Calculated properties

4H-SiC (No. 186), W on the Si site, 4H polytype, quasicubic silicon site, +2 charge state, defect density 1 × 10²⁰ cm⁻³, without phonon-electron scattering, orientational average by PBEsol (partly with r²SCAN force constants) + T-matrix and Boltzmann transport (remark: the same calculation in r2SCAN missed its lab check on dopants that give free carriers; from a small supercell, whose images affect the defect strongly) -> lattice thermal conductivity at 300 K with defect scattering from the mass difference only 135 W/(m·K)